lithium aluminum disulfide (LiAlS2) (P1), no spin; DFT-r2SCAN; heat of formation -1.45 eV per atom
BiY3O4I4 (Pmm2); DFT-PBEsol; heat of formation -2.35 eV per atom
BeHgGeS4 (I-4); DFT-r2SCAN; heat of formation -0.56 eV per atom
potassium lanthanum fluoride (KLaF4) (P4/mmm); DFT-r2SCAN; heat of formation -4.02 eV per atom
magnesium titanium tungsten nitride MgTiW3N6 (P6322); DFT-r2SCAN; heat of formation -1.06 eV per atom
half-Heusler NiErSb (F-43m); DFT-r2SCAN; heat of formation -1.02 eV per atom
Al2TeS2 (Cmc21); r²SCAN+rVV10; heat of formation -0.97 eV per atom
ScPtZn intermetallic (Pnma); DFT-r2SCAN; heat of formation -0.99 eV per atom